Relaxed structures from a DFT study of interstitial H at the (011) twin boundary in monoclinic HfO2

They can include metastable forms and reference structures, such as a clean host or a free molecule. Learned potentials proposed many of the starting structures, and made any amorphous part.

A periodic cell (HHf80O160, charge -1), relaxed in r2SCAN:
241
Lattice="-3.3708 10.3634 -10.4455 3.3708 10.3634 10.4455 14.469 0 5.2227" pbc="T T T"
Hf -2.337 10.818 -9.225
O -1.67 11.321 -7.201
Hf 0.126 10.31 -6.951
Hf 5.207 10.318 -6.955
O 4.049 8.792 -6.251
O -1.066 13.947 -6.272
O -1.071 8.787 -6.236
O 0.732 6.604 -5.535
O 0.734 11.78 -5.539
O 5.856 11.776 -5.531
O 1.243 9.278 -5.314
O 6.369 9.272 -5.315
O 3.041 7.096 -4.604
O 3.041 12.271 -4.604
Hf -0.322 8.164 -4.326
Hf 4.776 8.162 -4.342
Hf -0.343 13.33 -4.346
Hf 4.774 13.34 -4.336
Hf 1.873 5.573 -3.903
Hf 6.997 10.739 -3.903
Hf 1.877 10.752 -3.897
O 3.613 9.683 -3.636
O 8.806 9.658 -3.59
O 3.601 14.863 -3.637
O 0.295 6.689 -2.919
O 5.408 6.691 -2.928
O 0.295 11.866 -2.927
O 5.428 11.863 -2.934
O 10.548 11.867 -2.948
O 0.294 17.051 -2.928
O 0.802 4.022 -2.714
O 0.801 9.196 -2.702
O 5.929 9.195 -2.705
O 0.794 14.373 -2.708
O 5.905 14.378 -2.702
O 11.235 9.34 -2.504
O 2.605 6.205 -1.994
O 7.721 6.219 -2.007
H 11.883 9.89 -1.967
O 2.608 11.386 -1.992
O 7.709 11.384 -1.988
O 2.596 16.566 -1.989
Hf 4.341 5.144 -1.733
Hf 4.342 10.315 -1.729
Hf 9.395 10.337 -1.677
Hf 4.331 15.499 -1.728
Hf 1.446 2.572 -1.32
Hf 1.439 7.726 -1.286
Hf 6.544 7.723 -1.284
Hf 1.433 12.906 -1.291
Hf 6.536 12.919 -1.285
Hf 11.654 12.912 -1.295
Hf 1.437 18.084 -1.29
Hf 11.686 7.635 -1.207
O 3.184 3.62 -1.036
O 3.172 8.795 -1.025
O 8.275 8.798 -1.003
O 3.166 13.975 -1.027
O 8.28 13.97 -1.026
O 4.972 6.61 -0.312
O 10.078 6.58 -0.285
O 4.968 11.791 -0.316
O 10.082 11.791 -0.313
O 4.966 16.972 -0.314
O 0.367 4.103 -0.099
O 5.488 4.108 -0.096
O 0.361 9.283 -0.093
O 5.475 9.284 -0.09
O 10.577 9.271 -0.052
O 0.362 14.466 -0.092
O 5.474 14.463 -0.095
O 10.592 14.454 -0.1
O 0.332 19.646 -0.053
O 2.182 1.955 0.611
O 2.168 7.097 0.623
O 7.282 7.087 0.62
O 12.409 7.062 0.647
O 2.163 12.277 0.62
O 7.281 12.268 0.616
O 12.391 12.264 0.612
O 2.157 17.465 0.626
O 7.275 17.458 0.617
Hf 3.93 3 0.881
Hf 9.011 2.974 0.887
Hf 3.902 8.163 0.887
Hf 9.012 8.159 0.91
Hf 3.897 13.341 0.881
Hf 9.011 13.343 0.886
Hf 3.898 18.527 0.883
Hf 1.002 5.572 1.321
Hf 6.117 5.574 1.327
Hf 11.225 10.748 1.338
Hf 0.998 10.754 1.322
Hf 6.109 10.752 1.325
Hf 1.001 15.935 1.325
Hf 6.108 15.936 1.318
Hf 11.224 15.929 1.312
Hf 11.213 5.542 1.351
O 2.744 4.512 1.577
O 7.85 4.501 1.592
O 12.955 4.489 1.596
O 2.732 9.687 1.584
O 7.841 9.679 1.597
O 12.957 9.672 1.594
O 2.733 14.873 1.579
O 7.841 14.863 1.581
O 12.959 14.859 1.57
O 2.747 20.076 1.564
O 4.532 1.512 2.299
O 9.651 1.507 2.298
O 4.538 6.689 2.301
O 9.646 6.686 2.318
O 4.535 11.87 2.295
O 9.647 11.869 2.301
O 9.643 17.049 2.287
O 4.535 17.054 2.297
O 5.047 4.016 2.519
O 10.151 4.009 2.529
O 5.036 9.197 2.523
O 10.144 9.195 2.542
O 5.042 14.375 2.513
O 10.151 14.378 2.515
O 5.045 19.556 2.518
O 6.843 1.019 3.229
O 1.728 6.193 3.236
O 6.845 6.202 3.237
O 11.953 6.193 3.247
O 1.727 11.384 3.232
O 6.841 11.383 3.233
O 11.958 11.383 3.237
O 1.733 16.537 3.243
O 6.841 16.561 3.228
O 11.954 16.562 3.217
Hf 3.464 5.133 3.492
Hf 8.576 5.133 3.505
Hf 13.693 5.137 3.498
Hf 3.459 10.315 3.495
Hf 8.574 10.315 3.505
Hf 13.693 10.314 3.5
Hf 3.483 15.488 3.495
Hf 8.57 15.488 3.49
Hf 13.688 15.489 3.481
Hf 5.678 2.544 3.934
Hf 10.793 2.538 3.938
Hf 5.673 7.725 3.937
Hf 10.789 7.723 3.946
Hf 5.673 12.902 3.931
Hf 10.786 12.906 3.933
Hf 5.682 18.084 3.934
Hf 10.757 18.075 3.896
O 7.414 3.606 4.201
O 12.524 3.609 4.202
O 2.297 8.787 4.193
O 7.406 8.793 4.205
O 12.523 8.791 4.201
O 2.299 13.973 4.192
O 7.407 13.969 4.196
O 12.521 13.975 4.192
O 12.508 19.146 4.165
O 14.348 1.441 4.875
O 4.101 6.602 4.909
O 9.214 6.601 4.92
O 14.33 6.609 4.912
O 4.102 11.784 4.904
O 9.215 11.786 4.913
O 14.326 11.791 4.909
O 9.204 16.962 4.9
O 14.321 16.96 4.901
O 4.6 4.094 5.127
O 9.722 4.09 5.137
O 4.601 9.276 5.136
O 9.713 9.277 5.14
O 4.606 14.461 5.127
O 9.714 14.457 5.127
O 11.546 1.881 5.84
O 6.405 7.09 5.847
O 6.404 12.272 5.846
O 11.519 12.283 5.846
O 11.506 17.437 5.803
O 11.522 7.092 5.853
Hf 13.198 18.472 6.027
Hf 13.26 2.986 6.105
Hf 3.026 8.157 6.105
Hf 8.138 8.16 6.113
Hf 13.258 8.161 6.108
Hf 3.026 13.341 6.098
Hf 8.137 13.338 6.106
Hf 13.255 13.348 6.103
Hf 5.237 5.565 6.542
Hf 10.352 5.569 6.548
Hf 5.238 10.748 6.544
Hf 10.355 10.752 6.546
Hf 10.335 15.918 6.541
O 12.084 4.494 6.81
O 6.972 9.684 6.813
O 12.091 9.69 6.805
O 6.98 14.87 6.802
O 12.095 14.886 6.802
O 8.777 6.689 7.525
O 13.894 6.689 7.521
O 3.667 11.874 7.508
O 8.778 11.872 7.522
O 13.896 11.885 7.52
O 13.914 17.155 7.533
O 14.397 4.017 7.738
O 9.281 9.199 7.744
O 14.395 9.2 7.739
O 9.288 14.38 7.736
O 14.39 14.406 7.744
O 4.165 9.197 7.755
O 11.082 6.199 8.457
O 5.968 11.385 8.461
O 11.087 11.388 8.453
Hf 12.818 5.133 8.716
Hf 7.706 10.318 8.718
Hf 12.82 10.318 8.714
Hf 12.805 15.494 8.722
Hf 9.914 7.725 9.154
Hf 15.03 7.724 9.152
Hf 9.916 12.905 9.152
Hf 15.029 12.913 9.155
O 6.531 8.796 9.419
O 11.65 8.794 9.414
O 11.648 13.984 9.418
O 13.457 6.602 10.129
O 8.342 11.793 10.131
O 13.454 11.786 10.129
O 13.96 9.279 10.346
O 8.841 9.282 10.351
O 13.955 14.45 10.361
O 15.761 7.093 11.063
O 10.649 12.276 11.061
O 15.762 12.274 11.058
Hf 12.379 8.163 11.318
Hf 9.482 10.753 11.764
Hf 14.593 10.752 11.757
O 11.215 9.687 12.025
O 16.334 9.69 12.021
O 13.519 9.196 12.952
O 15.33 11.383 13.668
Hf 17.058 10.321 13.925

A periodic cell (HHf80O160, charge -1), relaxed in r2SCAN:
241
Lattice="-3.3708 10.3634 -10.4455 3.3708 10.3634 10.4455 14.469 0 5.2227" pbc="T T T"
Hf -2.593 10.471 -8.982
O -1.81 11.184 -7.108
O 3.331 11.19 -7.11
Hf -0.059 10.142 -6.853
Hf 5.065 10.124 -6.848
O -1.22 8.603 -6.165
O 3.889 8.605 -6.149
O -1.23 13.779 -6.143
O 0.582 6.418 -5.439
O 0.574 11.597 -5.433
O 5.698 11.595 -5.433
O 1.08 9.092 -5.216
O 6.197 9.086 -5.213
O 1.08 14.271 -5.215
O 2.889 6.904 -4.506
O 2.89 12.082 -4.5
O 8.009 12.073 -4.502
Hf -0.488 7.972 -4.242
Hf 4.623 7.97 -4.24
Hf -0.491 13.148 -4.236
Hf 4.629 13.151 -4.235
Hf 1.724 5.387 -3.809
Hf 1.721 10.559 -3.798
Hf 6.831 10.557 -3.797
Hf 1.722 15.738 -3.796
O 3.455 9.491 -3.535
O 8.572 9.488 -3.531
O 3.455 14.672 -3.533
O 0.149 6.499 -2.827
O 5.26 6.497 -2.826
O 0.145 11.677 -2.821
O 5.255 11.679 -2.82
O 10.354 11.672 -2.816
O 0.147 16.86 -2.82
O 0.661 3.83 -2.615
O 0.649 9.004 -2.603
O 5.762 9.003 -2.602
O 10.879 9.002 -2.6
O 0.646 14.185 -2.602
O 5.759 14.186 -2.597
O 2.454 6.01 -1.895
O 7.565 6.009 -1.888
O 2.453 11.19 -1.889
O 7.559 11.19 -1.885
O 2.449 16.365 -1.882
Hf 4.189 4.949 -1.632
Hf 4.189 10.126 -1.625
Hf 9.285 10.129 -1.614
Hf 4.187 15.305 -1.622
Hf 1.273 2.391 -1.242
Hf 1.291 7.535 -1.19
Hf 6.401 7.537 -1.192
Hf 11.517 7.522 -1.178
Hf 1.287 12.713 -1.187
Hf 6.396 12.717 -1.184
Hf 11.497 12.707 -1.16
Hf 1.285 17.889 -1.186
O 3.041 3.414 -0.896
O 3.022 8.602 -0.922
O 8.134 8.602 -0.92
O 3.02 13.78 -0.923
O 8.131 13.782 -0.919
O 4.836 6.42 -0.215
O 9.939 6.412 -0.207
O 4.822 11.597 -0.208
O 9.921 11.592 -0.194
O 4.82 16.784 -0.207
O 0.249 3.889 0.014
O 5.396 3.933 -0.007
O 0.218 9.082 0.009
O 5.329 9.09 0.013
O 10.441 9.087 0.012
O 0.212 14.264 0.01
O 5.322 14.273 0.012
O 10.432 14.268 0.017
O 0.202 19.424 0.014
O 2.033 6.888 0.717
O 7.142 6.916 0.721
O 12.249 6.899 0.72
O 2.018 12.08 0.723
O 7.126 12.083 0.727
O 12.24 12.081 0.733
O 2.007 17.279 0.736
O 7.129 17.267 0.724
O 1.971 1.858 0.866
Hf 3.915 2.846 0.987
Hf 8.869 2.789 0.987
Hf 3.757 7.968 0.987
Hf 8.874 7.974 0.991
Hf 3.751 13.149 0.987
Hf 8.858 13.15 0.995
Hf 3.749 18.336 0.981
H 1.583 2.615 1.347
Hf 0.851 5.391 1.428
Hf 5.989 5.411 1.432
Hf 11.075 5.375 1.426
Hf 0.853 10.556 1.423
Hf 5.963 10.559 1.428
Hf 11.074 10.556 1.433
Hf 0.848 15.737 1.425
Hf 5.961 15.744 1.426
Hf 11.076 15.74 1.426
O 2.589 19.915 1.641
O 2.58 4.266 1.697
O 7.711 4.318 1.69
O 12.816 4.311 1.69
O 2.584 9.487 1.69
O 7.699 9.493 1.694
O 12.81 9.489 1.687
O 2.587 14.679 1.683
O 7.692 14.674 1.693
O 12.808 14.67 1.689
O 4.4 1.34 2.402
O 9.512 1.317 2.4
O 4.387 6.497 2.406
O 9.509 6.501 2.405
O 4.388 11.678 2.403
O 9.5 11.68 2.41
O 4.387 16.866 2.398
O 9.501 16.859 2.4
O 4.927 3.841 2.621
O 10.016 3.823 2.624
O 4.89 9.005 2.628
O 10.004 9.006 2.627
O 4.891 14.185 2.622
O 10 14.188 2.625
O 4.877 19.375 2.613
O 10.01 19.368 2.619
O 1.586 6.006 3.331
O 6.708 6.026 3.338
O 11.812 6.007 3.337
O 1.582 11.19 3.333
O 6.694 11.194 3.341
O 11.808 11.188 3.34
O 1.579 16.367 3.336
O 6.691 16.376 3.335
O 11.809 16.375 3.333
Hf 3.317 4.938 3.601
Hf 8.439 4.943 3.601
Hf 13.541 4.948 3.596
Hf 3.314 10.124 3.599
Hf 8.427 10.125 3.603
Hf 13.544 10.123 3.598
Hf 3.318 15.307 3.594
Hf 8.423 15.305 3.6
Hf 13.54 15.301 3.597
Hf 5.537 2.349 4.046
Hf 10.642 2.35 4.036
Hf 5.526 7.535 4.044
Hf 10.643 7.533 4.041
Hf 5.525 12.715 4.039
Hf 10.639 12.714 4.038
Hf 5.525 17.904 4.031
Hf 10.633 17.893 4.03
O 7.268 3.423 4.302
O 12.392 3.411 4.302
O 2.152 8.598 4.303
O 7.258 8.609 4.313
O 12.38 8.597 4.3
O 2.148 13.781 4.293
O 7.256 13.782 4.308
O 12.373 13.781 4.301
O 12.368 18.963 4.299
O 14.25 1.218 5.022
O 3.952 6.412 5.015
O 9.067 6.415 5.018
O 14.191 6.407 5.01
O 3.956 11.594 5.013
O 9.065 11.594 5.018
O 14.182 11.592 5.012
O 9.061 16.774 5.01
O 14.177 16.766 5.014
O 9.578 3.907 5.236
O 4.455 9.092 5.244
O 9.57 9.085 5.235
O 4.453 14.274 5.229
O 9.565 14.266 5.233
O 11.38 6.894 5.945
O 11.372 12.081 5.947
O 11.362 17.257 5.941
O 6.258 6.904 5.954
O 6.252 12.084 5.965
Hf 13.096 2.786 6.208
Hf 2.88 7.966 6.212
Hf 7.994 7.97 6.216
Hf 13.11 7.966 6.209
Hf 7.993 13.146 6.214
Hf 13.106 13.148 6.21
Hf 2.873 13.152 6.194
Hf 13.085 18.312 6.204
Hf 10.209 10.553 6.646
Hf 10.2 15.733 6.647
Hf 10.206 5.379 6.652
Hf 5.09 10.553 6.657
O 11.942 4.306 6.915
O 6.824 9.5 6.927
O 11.942 9.486 6.91
O 6.824 14.672 6.914
O 11.941 14.674 6.909
O 8.629 6.496 7.628
O 13.742 6.491 7.626
O 3.525 11.688 7.618
O 8.634 11.672 7.627
O 13.747 11.676 7.621
O 13.744 16.863 7.627
O 14.257 3.803 7.843
O 9.135 9.004 7.845
O 14.248 9 7.845
O 9.135 14.182 7.837
O 14.248 14.187 7.841
O 4.023 9.008 7.854
O 10.939 6.008 8.561
O 5.812 11.192 8.622
O 10.946 11.185 8.554
Hf 12.674 4.939 8.822
Hf 7.561 10.123 8.829
Hf 12.678 10.119 8.821
Hf 12.672 15.306 8.821
Hf 9.788 12.708 9.245
Hf 9.772 7.532 9.259
Hf 14.885 7.531 9.26
Hf 14.879 12.713 9.254
O 6.395 8.588 9.515
O 11.506 8.6 9.522
O 11.52 13.772 9.514
O 13.309 6.412 10.236
O 8.189 11.609 10.243
O 13.313 11.591 10.234
O 8.696 9.097 10.454
O 13.816 9.085 10.455
O 13.819 14.268 10.455
O 15.617 6.897 11.168
O 10.497 12.09 11.169
O 15.618 12.079 11.163
Hf 12.238 7.967 11.43
Hf 9.343 10.556 11.877
Hf 14.45 10.557 11.87
O 11.075 9.495 12.13
O 16.188 9.493 12.139
O 15.193 11.196 13.78
Hf 16.914 10.12 14.047

A periodic cell (HHf80O160, charge -1), relaxed in r2SCAN:
241
Lattice="-3.3708 10.3634 -10.4455 3.3708 10.3634 10.4455 14.469 0 5.2227" pbc="T T T"
Hf -2.465 10.613 -8.891
O -0.762 9.5 -8.659
O -1.74 11.23 -7.023
O 3.364 11.212 -7.017
Hf 5.108 10.156 -6.756
Hf 0.001 10.15 -6.749
O -1.178 8.645 -6.034
O 3.948 8.632 -6.05
O -1.178 13.815 -6.046
O 0.635 6.452 -5.34
O 0.626 11.622 -5.34
O 5.733 11.626 -5.339
O 1.137 9.118 -5.117
O 6.268 9.121 -5.121
O 1.132 14.295 -5.124
O 2.949 6.926 -4.409
O 2.933 12.11 -4.408
O 8.054 12.091 -4.428
Hf -0.436 8.002 -4.133
Hf 4.679 7.999 -4.145
Hf -0.443 13.179 -4.138
Hf 4.667 13.172 -4.142
Hf 1.769 5.412 -3.703
Hf 1.772 10.587 -3.703
Hf 6.881 10.59 -3.7
Hf 1.775 15.756 -3.72
O 3.508 9.519 -3.442
O 8.603 9.499 -3.404
O 3.513 14.696 -3.449
O 0.191 6.528 -2.725
O 5.304 6.521 -2.73
O 0.197 11.707 -2.728
O 5.311 11.703 -2.728
O 10.417 11.706 -2.725
O 0.212 16.883 -2.732
O 0.694 3.859 -2.51
O 0.698 9.034 -2.506
O 5.811 9.029 -2.506
O 10.91 9.024 -2.469
O 0.703 14.214 -2.509
O 5.82 14.207 -2.509
O 2.499 6.04 -1.794
O 7.618 6.048 -1.795
O 2.505 11.219 -1.796
O 7.62 11.228 -1.795
O 2.527 16.376 -1.815
Hf 4.231 4.974 -1.53
Hf 4.236 10.15 -1.531
Hf 9.346 10.158 -1.503
Hf 4.259 15.319 -1.534
Hf 1.341 2.39 -1.089
Hf 1.332 7.561 -1.09
Hf 6.442 7.562 -1.087
Hf 11.572 7.56 -1.059
Hf 1.338 12.742 -1.095
Hf 6.452 12.743 -1.089
Hf 11.556 12.756 -1.083
Hf 1.382 17.865 -1.127
O 3.063 3.447 -0.826
O 3.066 8.629 -0.829
O 8.178 8.63 -0.818
O 3.074 13.809 -0.833
O 8.185 13.815 -0.823
O 4.867 6.444 -0.118
O 9.983 6.441 -0.1
O 4.877 11.623 -0.118
O 9.987 11.631 -0.108
O 4.876 16.801 -0.119
O 0.252 3.92 0.105
O 5.366 3.936 0.104
O 0.26 9.116 0.102
O 5.371 9.117 0.106
O 10.481 9.12 0.126
O 0.265 14.293 0.106
O 5.381 14.295 0.104
O 10.492 14.303 0.109
O 0.309 19.358 0.177
O 2.057 1.749 0.822
O 2.062 6.927 0.818
O 7.172 6.931 0.821
O 12.298 6.928 0.828
O 2.068 12.109 0.813
O 7.184 12.112 0.82
O 12.294 12.111 0.818
O 2.094 17.254 0.783
O 7.182 17.294 0.814
Hf 3.804 2.817 1.086
Hf 8.889 2.828 1.08
Hf 3.794 8 1.082
Hf 8.908 7.998 1.092
Hf 3.802 13.176 1.076
Hf 8.915 13.185 1.086
Hf 3.802 18.355 1.076
Hf 0.894 5.402 1.519
Hf 5.999 5.411 1.518
Hf 11.112 5.409 1.526
Hf 0.896 10.589 1.514
Hf 6.011 10.589 1.518
Hf 11.126 10.591 1.529
Hf 0.908 15.761 1.516
Hf 6.016 15.771 1.516
Hf 11.131 15.777 1.523
O 2.626 4.334 1.783
O 7.732 4.348 1.783
O 12.85 4.345 1.779
O 2.63 9.524 1.78
O 7.744 9.523 1.787
O 12.858 9.521 1.79
O 2.634 14.696 1.781
O 7.755 14.711 1.784
O 12.862 14.707 1.789
O 4.428 1.339 2.494
O 9.505 1.357 2.484
O 4.427 6.528 2.495
O 9.54 6.531 2.505
O 4.439 11.71 2.489
O 9.552 11.715 2.5
O 4.443 16.891 2.492
O 9.568 16.908 2.503
O 4.932 3.849 2.715
O 10.033 3.866 2.717
O 4.937 9.038 2.716
O 10.049 9.039 2.725
O 4.944 14.219 2.709
O 10.061 14.228 2.721
O 4.932 19.396 2.717
O 10.078 19.412 2.715
O 1.624 6.034 3.428
O 6.729 6.04 3.432
O 11.849 6.035 3.432
O 1.627 11.224 3.424
O 6.743 11.225 3.427
O 11.86 11.228 3.433
O 1.644 16.424 3.415
O 6.75 16.41 3.425
O 11.883 16.437 3.432
Hf 3.359 4.972 3.691
Hf 8.46 4.983 3.696
Hf 13.586 4.969 3.689
Hf 3.36 10.156 3.69
Hf 8.474 10.155 3.696
Hf 13.592 10.154 3.695
Hf 3.375 15.347 3.682
Hf 8.483 15.343 3.693
Hf 13.601 15.336 3.699
Hf 5.574 2.376 4.127
Hf 10.648 2.413 4.132
Hf 5.568 7.568 4.13
Hf 10.688 7.565 4.133
Hf 5.576 12.747 4.122
Hf 10.69 12.748 4.133
Hf 5.583 17.928 4.132
Hf 10.718 17.947 4.125
O 7.309 3.443 4.388
O 12.417 3.438 4.388
O 2.205 8.62 4.383
O 7.306 8.631 4.395
O 12.424 8.629 4.394
O 2.189 13.83 4.378
O 7.31 13.819 4.393
O 12.418 13.826 4.401
O 12.557 19.044 4.433
H 13.948 19.171 4.829
O 14.231 1.208 5.091
O 3.996 6.444 5.106
O 9.113 6.444 5.109
O 14.227 6.435 5.106
O 4.005 11.628 5.093
O 9.115 11.626 5.106
O 14.228 11.627 5.105
O 9.142 16.821 5.093
O 14.22 16.807 5.127
O 9.611 3.938 5.328
O 4.506 9.116 5.33
O 9.615 9.116 5.329
O 4.505 14.31 5.316
O 9.611 14.301 5.33
O 6.305 6.929 6.04
O 11.422 6.927 6.04
O 6.307 12.11 6.033
O 11.418 12.114 6.041
O 11.405 17.296 6.05
Hf 13.144 2.812 6.3
Hf 2.932 8 6.302
Hf 8.042 7.994 6.302
Hf 13.156 7.996 6.301
Hf 2.919 13.213 6.269
Hf 8.034 13.18 6.3
Hf 13.151 13.182 6.304
Hf 13.089 18.28 6.46
Hf 10.254 5.409 6.742
Hf 5.15 10.585 6.731
Hf 10.246 10.59 6.739
Hf 10.235 15.752 6.75
O 11.983 4.326 7.005
O 6.871 9.52 7.001
O 11.982 9.519 6.998
O 6.869 14.7 7.008
O 11.983 14.706 7.012
O 8.682 6.523 7.715
O 13.79 6.524 7.716
O 3.564 11.749 7.679
O 8.668 11.708 7.716
O 13.791 11.708 7.711
O 13.791 16.857 7.763
O 14.289 3.85 7.94
O 9.176 9.033 7.938
O 14.294 9.032 7.93
O 9.179 14.216 7.938
O 14.291 14.218 7.938
O 4.031 9.043 7.959
O 10.987 6.038 8.649
O 5.856 11.217 8.646
O 10.976 11.22 8.647
Hf 12.72 4.973 8.916
Hf 12.708 10.149 8.898
Hf 7.602 10.154 8.911
Hf 12.711 15.32 8.933
Hf 9.815 7.561 9.35
Hf 14.933 7.564 9.348
Hf 14.927 12.748 9.342
Hf 9.803 12.737 9.352
O 6.437 8.623 9.605
O 11.545 8.629 9.612
O 11.533 13.81 9.618
O 13.36 6.442 10.33
O 8.229 11.621 10.328
O 13.338 11.631 10.312
O 13.847 9.121 10.53
O 8.738 9.115 10.55
O 13.848 14.297 10.552
O 15.654 12.125 11.244
O 15.664 6.942 11.266
O 10.534 12.112 11.26
Hf 12.284 7.995 11.52
Hf 14.432 10.615 11.908
Hf 9.38 10.584 11.965
O 11.123 9.52 12.226
O 16.201 9.561 12.155
O 15.173 11.269 13.81
Hf 16.897 10.327 13.954

A periodic cell (HHf80O160, charge -1), relaxed in r2SCAN:
241
Lattice="-3.3708 10.3634 -10.4455 3.3708 10.3634 10.4455 14.469 0 5.2227" pbc="T T T"
Hf -2.603 10.458 -9.235
O 3.25 11.122 -7.27
O -1.906 10.991 -7.127
Hf 0.039 10.003 -7.007
Hf 4.993 10.061 -7.007
O -1.288 13.662 -6.353
O -1.297 8.585 -6.296
O 0.523 11.51 -5.592
O 5.635 11.532 -5.594
O 1.052 9.008 -5.373
O 6.14 9.026 -5.37
O 0.999 14.201 -5.379
O 2.831 6.823 -4.655
O 2.826 12.022 -4.659
O 7.945 12.016 -4.659
Hf -0.56 7.912 -4.392
Hf 4.562 7.907 -4.392
Hf -0.564 13.071 -4.401
Hf 4.559 13.088 -4.396
Hf 6.766 10.499 -3.957
Hf 1.649 5.314 -3.949
Hf 1.66 10.501 -3.947
O 3.391 9.427 -3.691
O 8.516 9.439 -3.692
O 3.383 14.608 -3.698
O 0.075 6.438 -2.979
O 5.191 6.435 -2.976
O 0.068 11.616 -2.98
O 5.192 11.618 -2.981
O 10.373 11.632 -2.971
O 0.076 16.794 -2.987
O 0.58 3.757 -2.75
O 0.575 8.943 -2.763
O 5.702 8.943 -2.757
O 10.842 8.96 -2.758
O 0.574 14.121 -2.763
O 5.69 14.126 -2.76
O 2.382 16.308 -2.054
O 2.381 5.945 -2.039
O 7.504 5.955 -2.048
O 2.384 11.13 -2.048
O 7.503 11.139 -2.05
Hf 4.117 4.88 -1.778
Hf 4.124 10.062 -1.783
Hf 9.221 10.063 -1.785
Hf 4.117 15.243 -1.788
H 12.177 10.235 -1.422
Hf 1.218 17.826 -1.358
Hf 1.213 2.296 -1.336
Hf 1.216 7.475 -1.344
Hf 6.329 7.471 -1.341
Hf 11.444 7.459 -1.343
Hf 1.216 12.654 -1.346
Hf 6.326 12.656 -1.345
Hf 11.372 12.742 -1.308
O 2.947 3.349 -1.067
O 2.949 8.541 -1.081
O 8.065 8.544 -1.078
O 2.949 13.723 -1.082
O 8.065 13.726 -1.078
O 4.753 6.353 -0.366
O 9.867 6.358 -0.369
O 4.751 11.535 -0.369
O 9.849 11.542 -0.364
O 4.754 16.717 -0.374
O 0.14 9.029 -0.15
O 10.381 9.047 -0.151
O 0.143 14.209 -0.152
O 0.153 19.382 -0.162
O 0.146 3.842 -0.139
O 5.258 3.846 -0.148
O 5.254 9.028 -0.145
O 5.255 14.209 -0.149
O 10.372 14.21 -0.148
O 1.936 1.657 0.629
O 1.944 6.848 0.57
O 7.063 6.842 0.567
O 12.179 6.843 0.561
O 1.948 12.022 0.562
O 7.054 12.022 0.566
O 12.154 12.029 0.566
O 1.95 17.202 0.557
O 7.06 17.204 0.563
Hf 3.685 2.727 0.836
Hf 8.801 2.731 0.827
Hf 3.681 7.908 0.829
Hf 8.797 7.911 0.828
Hf 3.683 13.086 0.828
Hf 8.779 13.084 0.838
Hf 3.683 18.264 0.821
Hf 0.779 5.325 1.266
Hf 5.895 5.318 1.266
Hf 11.008 5.319 1.268
Hf 0.781 10.5 1.265
Hf 5.89 10.496 1.268
Hf 10.991 10.506 1.292
Hf 0.785 15.677 1.262
Hf 5.895 15.676 1.26
Hf 11.012 15.69 1.274
O 2.518 4.262 1.521
O 7.63 4.251 1.528
O 12.745 4.252 1.531
O 2.514 9.433 1.529
O 7.625 9.431 1.533
O 12.734 9.435 1.532
O 2.516 14.611 1.53
O 7.628 14.61 1.532
O 12.743 14.61 1.511
O 2.536 19.799 1.555
O 4.313 1.241 2.25
O 4.312 6.43 2.245
O 9.431 6.438 2.243
O 4.315 11.616 2.245
O 4.33 16.792 2.237
O 9.434 16.8 2.245
O 9.415 11.621 2.258
O 4.892 19.28 2.444
O 4.819 3.752 2.461
O 9.94 3.764 2.461
O 4.816 8.94 2.465
O 9.926 8.945 2.469
O 4.824 14.123 2.464
O 9.935 14.126 2.464
O 9.943 19.308 2.461
O 1.5 5.933 3.188
O 6.622 5.945 3.177
O 11.74 5.951 3.175
O 1.512 11.133 3.175
O 6.62 11.13 3.18
O 11.733 11.133 3.185
O 1.528 16.325 3.169
O 6.636 16.297 3.173
O 11.744 16.315 3.171
Hf 3.243 4.877 3.432
Hf 8.362 4.883 3.436
Hf 13.473 4.884 3.441
Hf 3.245 10.064 3.439
Hf 8.352 10.063 3.447
Hf 13.472 10.065 3.439
Hf 3.251 15.244 3.44
Hf 8.368 15.239 3.444
Hf 13.475 15.241 3.433
Hf 5.467 2.293 3.883
Hf 10.573 2.292 3.876
Hf 5.455 7.468 3.877
Hf 10.57 7.473 3.878
Hf 5.457 12.654 3.88
Hf 10.568 12.657 3.885
Hf 5.483 17.802 3.884
Hf 10.569 17.838 3.878
O 7.198 3.355 4.137
O 12.311 3.357 4.145
O 2.08 8.535 4.135
O 7.185 8.539 4.145
O 12.302 8.543 4.141
O 2.078 13.726 4.143
O 7.193 13.72 4.146
O 12.304 13.725 4.139
O 7.205 18.895 4.142
O 12.309 18.902 4.142
O 14.117 1.16 4.847
O 14.113 16.714 4.847
O 3.881 6.347 4.85
O 8.995 6.354 4.853
O 14.11 6.353 4.855
O 3.883 11.535 4.855
O 8.995 11.533 4.862
O 14.109 11.537 4.854
O 3.883 16.716 4.857
O 9.004 16.712 4.856
O 9.504 3.845 5.071
O 4.383 9.028 5.074
O 9.493 9.025 5.078
O 4.385 14.208 5.08
O 9.499 14.206 5.079
O 6.185 6.837 5.787
O 11.304 6.838 5.785
O 6.188 12.019 5.793
O 11.303 12.024 5.791
O 11.307 17.205 5.789
Hf 2.812 7.905 6.046
Hf 13.035 7.912 6.049
Hf 13.035 18.264 6.048
Hf 13.037 2.73 6.053
Hf 7.917 7.908 6.052
Hf 2.808 13.089 6.052
Hf 7.921 13.088 6.056
Hf 13.038 13.09 6.05
Hf 5.019 5.309 6.483
Hf 10.127 5.32 6.482
Hf 5.019 10.498 6.491
Hf 10.134 10.499 6.49
Hf 10.136 15.68 6.493
O 11.863 4.25 6.75
O 6.751 9.431 6.759
O 11.867 9.432 6.753
O 6.753 14.605 6.764
O 11.874 14.616 6.752
O 8.554 6.438 7.463
O 13.669 6.447 7.467
O 3.45 11.619 7.465
O 8.559 11.619 7.469
O 13.675 11.621 7.464
O 13.686 16.805 7.461
O 14.165 3.788 7.689
O 3.947 8.939 7.681
O 9.059 8.947 7.685
O 14.175 8.949 7.685
O 9.066 14.128 7.686
O 14.182 14.131 7.683
O 10.856 5.955 8.393
O 5.746 11.129 8.418
O 10.866 11.132 8.399
Hf 12.579 4.902 8.655
Hf 7.487 10.067 8.665
Hf 12.6 10.065 8.661
Hf 12.604 15.246 8.661
Hf 9.694 7.48 9.098
Hf 14.811 7.475 9.099
Hf 9.702 12.66 9.099
Hf 14.815 12.657 9.098
O 6.317 8.542 9.367
O 11.434 8.539 9.362
O 11.436 13.727 9.362
O 13.238 6.35 10.079
O 8.128 11.54 10.079
O 13.242 11.536 10.073
O 8.627 9.03 10.289
O 13.74 9.025 10.293
O 13.742 14.213 10.296
O 15.543 6.845 11.01
O 10.44 12.027 11.006
O 15.545 12.023 11.008
Hf 12.166 7.907 11.273
Hf 9.282 10.504 11.697
Hf 14.373 10.5 11.706
O 11.015 9.441 11.966
O 16.112 9.432 11.967
O 12.808 11.622 12.685
O 15.112 11.133 13.615
Hf 16.836 10.061 13.869
